orthorhombic Ba₂O₉SrTi₃ (Cmmm) | MACE-MPA-0+D3(BJ) (machine-learned potential) | volume 12.6 Å³ per atom